compound & system & functional & remark & result \\
\hline
wurtzite AlN with In on 8.33% of the cation sites, with the dopants filling adjacent basal planes in turn & stress-free, Al44In4N48 cell, single domain & r2SCAN+rVV10 & not checked against measurements & piezoelectric constant e33 1.42 C/m²; piezoelectric constant e31 -0.59 C/m²; piezoelectric constant e15 -0.35 C/m²; piezoelectric constant e31,f of a clamped film -0.99 C/m² \\
wurtzite AlN with 8.33% Zn and 8.33% Hf on the cation sublattice & (0001) film, equibiaxial strain +2%, one SQS realization (Al40Zn4Hf4N48), single polarization domain & r²SCAN & not checked against measurements & piezoelectric constant e33 2.15 C/m²; piezoelectric constant e31 -0.51 C/m²; piezoelectric constant e15 -0.16 C/m²; piezoelectric constant e31,f of a clamped film -1.39 C/m² \\
wurtzite AlN with 8.33% Ga and 8.33% Y on the cation sublattice & single-domain, fully relaxed Al40Ga4Y4N48 supercell, one special quasi-random structure & r²SCAN & not checked against measurements & piezoelectric constant e33 1.51 C/m²; piezoelectric constant e31 -0.58 C/m²; piezoelectric constant e15 -0.36 C/m²; piezoelectric constant e31,f of a clamped film -1.08 C/m² \\
Y/W co-substituted Pca2₁ ZrO2 (Y on 12.5% of cation sites, W on 6.25% of cation sites) & fully relaxed (zero stress), one Zr26Y4W2O64 SQS realization, single ferroelectric domain, Voigt axes 1 ∥ long lattice vector and 3 ∥ P counted from fluorite & r²SCAN & not checked against measurements & piezoelectric constant e33 -1.75 C/m²; piezoelectric constant e31 -2.39 C/m²; piezoelectric constant e32 -1.95 C/m²; piezoelectric constant e15 -0.38 C/m²; piezoelectric constant e24 0.61 C/m² \\
w-AlN:La with La at 33.3% of cation sites & (0001) film, equibiaxial strain -3%, one SQS realization (Al32La16N48), single polarization domain & r2SCAN+rVV10 & not checked against measurements; functionals disagree widely & piezoelectric constant e33 0.32 C/m² \\
polar orthorhombic Hf0.5Zr0.5O2 (space group 29) with a cation-site Ce fraction of 6.25% & (111) film, 0% biaxial strain, Hf15Zr15Ce2O64 SQS cell, single domain, axis 1 = long axis, axis 3 ∥ P (fluorite reference) & LDA & not checked against measurements & piezoelectric constant e33 -1.65 C/m²; piezoelectric constant e31 -1.16 C/m²; piezoelectric constant e32 -1.50 C/m²; piezoelectric constant e15 -0.11 C/m²; piezoelectric constant e24 0.76 C/m² \\
Y/Nb co-substituted Pca2₁ HfO2 (Y on 6.25% of cation sites, Nb on 6.25% of cation sites) & (001) film, +2% biaxial strain, Hf28Y2Nb2O64 SQS cell, single domain, axis 1 = long axis, axis 3 ∥ P (fluorite reference) & PBEsol & not checked against measurements & piezoelectric constant e33 -2.09 C/m²; piezoelectric constant e31 -3.17 C/m²; piezoelectric constant e32 -1.91 C/m²; piezoelectric constant e15 -0.61 C/m²; piezoelectric constant e24 0.51 C/m² \\
La-substituted polar orthorhombic Hf0.5Zr0.5O2 with La on 6.25% of cation sites and 1.56% of the O sites vacant to compensate it & (111) film, -1% biaxial strain, Hf15Zr15La2O63 SQS cell, single domain, axis 1 = long axis, axis 3 ∥ P (fluorite reference) & LDA & not checked against measurements & piezoelectric constant e33 -1.82 C/m²; piezoelectric constant e31 -0.98 C/m²; piezoelectric constant e32 -1.58 C/m²; piezoelectric constant e15 -0.16 C/m²; piezoelectric constant e24 0.72 C/m² \\
Ba-substituted polar orthorhombic Hf0.5Zr0.5O2 with Ba on 3.12% of cation sites and 1.56% of the O sites vacant to compensate it & (111) film, -2% biaxial strain, Zr16Hf15BaO63 SQS cell, single domain, axis 1 = long axis, axis 3 ∥ P (fluorite reference) & r²SCAN & not checked against measurements & piezoelectric constant e33 -1.82 C/m²; piezoelectric constant e31 -1.44 C/m²; piezoelectric constant e32 -1.97 C/m²; piezoelectric constant e15 -0.20 C/m²; piezoelectric constant e24 0.67 C/m² \\
w-Al0.67Sc0.33N:Gd with Gd at 4.17% of cation sites & single-domain, fully relaxed Al30Sc16Gd2N48 supercell, one special quasi-random structure & PBEsol & not checked against measurements & piezoelectric constant e33 2.76 C/m²; piezoelectric constant e31 -0.77 C/m²; piezoelectric constant e15 -0.26 C/m²; piezoelectric constant e31,f of a clamped film -2.83 C/m² \\
Pca2_1 Hf0.5Zr0.5O2:(Y,Ti) with 12.5% Y and 6.25% Ti on the cation sublattice and 3.12% charge-compensating V_O on the O sublattice & fully relaxed (zero stress), one Hf13Zr13Y4Ti2O62 SQS realization, single ferroelectric domain, Voigt axes 1 ∥ long lattice vector and 3 ∥ P counted from fluorite & LDA & not checked against measurements; the polar phase is strongly distorted & piezoelectric constant e33 -0.75 C/m²; piezoelectric constant e31 -0.25 C/m²; piezoelectric constant e32 -0.63 C/m²; piezoelectric constant e15 0.03 C/m²; piezoelectric constant e24 0.80 C/m² \\
polar o-phase (Pca21) HfO2 containing uncompensated O vacancies at a site concentration of 3.12% & (111) layer strained -2% along both in-plane axes, Hf32O62 cell, single ferroelectric domain, long axis labeled 1, polarized along axis 3 relative to the fluorite structure & r²SCAN & not checked against measurements & piezoelectric constant e33 -1.84 C/m²; piezoelectric constant e31 -1.23 C/m²; piezoelectric constant e32 -1.46 C/m²; piezoelectric constant e15 -0.12 C/m²; piezoelectric constant e24 0.71 C/m² \\
wurtzite AlN with Gd on 4.17% of the cation sites & stress-free, one quasi-random Al46Gd2N48 cell, single domain & r2SCAN+rVV10 & not checked against measurements & piezoelectric constant e33 1.54 C/m²; piezoelectric constant e31 -0.60 C/m²; piezoelectric constant e15 -0.35 C/m²; piezoelectric constant e31,f of a clamped film -1.08 C/m² \\
polar orthorhombic (Pca21) HfO2 with Bi on 12.5% of the cation sites and compensating vacancies on 3.12% of the O sites & stress-free, one quasi-random Hf28Bi4O62 cell, single domain, axis 1 the long one and 3 along the polarization as counted from fluorite & r2SCAN+rVV10 & not checked against measurements & piezoelectric constant e33 -1.44 C/m²; piezoelectric constant e31 -1.81 C/m²; piezoelectric constant e32 -1.54 C/m²; piezoelectric constant e15 -0.45 C/m²; piezoelectric constant e24 0.57 C/m² \\
w-GaN:B with B at 16.7% of cation sites & (0001) film, equibiaxial strain 0%, one SQS realization (Ga40B8N48), single polarization domain & r²SCAN & not checked against measurements; functionals disagree widely & piezoelectric constant e33 0.03 C/m² \\
wurtzite AlN with 16.7% Mg and 8.33% Ta on the cation sublattice & (0001) film, equibiaxial strain 0%, one SQS realization (Al36Mg8Ta4N48), single polarization domain & r²SCAN & not checked against measurements & piezoelectric constant e33 1.75 C/m²; piezoelectric constant e31 -0.55 C/m²; piezoelectric constant e15 -0.26 C/m²; piezoelectric constant e31,f of a clamped film -1.22 C/m² \\